DFT results

DFT (PBE) predicts that TiAlNb5Ru7 (Amm2) (+3% uniaxial strain along [010]) has a cell volume per atom of 15.6 Å³/atom.